Calculated properties

Q: What does HSE06 on r2SCAN geometries give for β-Ga2O3 (C2/m) with substitutional La_Ga at a concentration of 3.2×10²¹ cm⁻³ (8.33% of Ga sites) (periodic array of neutral dopants, site beside 6 O, at the undoped r2SCAN lattice, no spin-orbit coupling) (remark: not checked against measurements)?
A: The dopant scattering potential for electrons (rms matrix element times cell volume, between states 0.87 Å⁻¹ apart and 1.74 eV from the band edge) is 36 eV Å³.

Q: What does r2SCAN ΔSCF on r2SCAN+rVV10 geometries give for a surface Al atom (bonded to 5 O; 1.4 Å below the adsorbate-free surface's top heavy atom) beside intact adsorbed TaCl5 on hydroxylated α-Al2O3(0001) termination with 15.3 μ-OH/nm² (coverage 0.73 per nm²) (remark: its lab check passed, but had no case like this; a bond of the surface opens)?
A: The core-level Al 2p3/2 binding-energy shift (relative to the substrate's own line) is 0.44 eV, the initial-state part of the Al 2p3/2 shift (relative to the substrate's own line) is 0.30 eV and the final-state (screening) part of the Al 2p3/2 shift (relative to the substrate's own line) is 0.14 eV.

Q: What does r2SCAN-D4/SMD//B3LYP-D4 give for the aqueous SiH(SiH3)2-H + OH⁻ reaction (Si-H cleavage, Si cluster model) (no further explicit waters, etchant at 1 mol/L, associative path) (remark: this method missed its lab check; the change with temperature is unreliable; with so few waters the separated reactants lie too high, so the etchant seems too reactive)?
A: The log10 of the Eyring rate per bond in s⁻¹ (80 °C, 1 mol/L of etchant) is 7.1.

Task: estimate the binary-encounter-Bethe (BEB) theory on Hartree-Fock orbitals with an ωB97M-V threshold result for gaseous HfO2 (name: hafnium dioxide) (remark: not checked against measurements; Hartree-Fock's electronic state may differ from DFT's).
Answer: total electron-impact ionization cross section at 10 eV 0.0847 Å², total electron-impact ionization cross section at 12 eV 0.460 Å², total electron-impact ionization cross section at 15 eV 1.70 Å², total electron-impact ionization cross section at 20 eV 3.51 Å², total electron-impact ionization cross section at 30 eV 5.68 Å² and total electron-impact ionization cross section at 50 eV 7.50 Å²

Task: estimate the PBE0-D3(BJ)//ωB97X-D3(BJ) result for electron-impact dissociative attachment of FCN gas forming CN and F⁻ (parent molecule: cyanogen fluoride) (remark: not checked against measurements).
Answer: thermochemical threshold energy at 0 K 2.19 eV

Task: estimate the HSE06 on r2SCAN geometries result for Be on Ga's site at the extrinsic stacking fault on (0001) in gallium nitride (GaN) (P6_3mc) (charge -1) (remark: not checked against measurements).
Answer: segregation energy (on the site nearest the fault plane, negative if bound, from the side of the polar fault on which the guest's energy is lower) 0.195 eV and segregation energy (on the lowest site near the fault, negative if bound, from the side of the polar fault on which the guest's energy is lower) 0.005 eV

Q: What does r²SCAN give for a free-standing 1.21 nm diameter [2-1-10] nanowire of MoP (P-6m2) (26 atoms per repeat, as Mo13P13) (remark: not checked against measurements; magnetic here, unlike the bulk, perhaps spuriously)?
A: The excess energy over the bulk crystal (0 K) is 0.720 eV/atom and the excess energy per nominal surface area (0 K) is 2.43 J/m².

Q: What does ωB97M-V//r2SCAN+rVV10 give for the reaction SnCl4(g) → SnCl3* + Cl* (dissociative adsorption) at two neighbouring rebonded atoms at a step's foot (bare Si and bare Si) on stepped Si(001)-(2×1) with rebonded SB steps, H-terminated except at the reaction site (4.73 nm² cell) (remark: not checked against measurements)?
A: The reaction energy (from the separated reactants to the product) is -3.88 eV.